Calculated properties

1. Mg2ZnBN3 [P6_3/mmc, no. 194]: DFT (r2SCAN) calculated energy band gap 1.27 eV